Simulation summary

At the r2SCAN+rVV10 level, AlN in the flat-layer P6_3/mmc-type hexagonal structure (planarity imposed), with Sr on 4.17% and Zr on 4.17% of cation sites (fully relaxed Al₄₄Sr₂Zr₂N₄₈ supercell, one special quasi-random structure) (remark: not checked against measurements) shows an energy relative to the wurtzite phase of 237.6 meV per formula unit.
According to r2SCAN+rVV10, AlN in the flat-layer P6_3/mmc-type hexagonal structure (planarity imposed), with Sr on 8.33% and Ge on 8.33% of cation sites (fully relaxed Al₄₀Sr₄Ge₄N₄₈ supercell, one special quasi-random structure) (remark: not checked against measurements) has an energy relative to the wurtzite phase of 322.3 meV per formula unit.
At the r2SCAN+rVV10 level, rock salt ZnS with Mg on 16.7% of the cation sites (stress-free, one quasi-random Zn40Mg8S48 cell) (remark: this method missed its lab check) shows an energy relative to the wurtzite phase of 440.9 meV per formula unit.
At the LDA level, zinc blende AlN with Mg on 8.33% of the cation sites and Sn on 8.33% of the cation sites (stress-free, one quasi-random Al40Mg4Sn4N48 cell) (remark: not checked against measurements) shows an energy relative to the wurtzite phase of 28.2 meV per formula unit.
At the LDA level, cubic zinc blende AlN with As replacing 4.17% of the anions (fully relaxed Al₄₈N₄₆As₂ supercell) (remark: not checked against measurements) shows an energy relative to the wurtzite phase of 52.0 meV per formula unit.
At the PBEsol level, AlN in the flat-layer P6_3/mmc-type hexagonal structure (planarity imposed), with Sr on 4.17% and Ge on 4.17% of cation sites (fully relaxed Al₄₄Sr₂Ge₂N₄₈ supercell, one special quasi-random structure) (remark: not checked against measurements) shows an energy relative to the wurtzite phase of 239.2 meV per formula unit.
At the r²SCAN level, zincblende GaN with 16.7% Cr cation substitution (fully relaxed Ga₄₀Cr₈N₄₈ supercell, one special quasi-random structure) (remark: not checked against measurements; a structure has almost no gap, so the k-mesh may be too coarse) shows an energy relative to the wurtzite phase of -0.2 meV per formula unit.
According to r2SCAN+rVV10, AlN in the flat-layer P6_3/mmc-type hexagonal structure (planarity imposed), with Ga on 12.5% and La on 12.5% of cation sites (fully relaxed Al₃₆Ga₆La₆N₄₈ supercell, one special quasi-random structure) (remark: not checked against measurements) has an energy relative to the wurtzite phase of 309.3 meV per formula unit.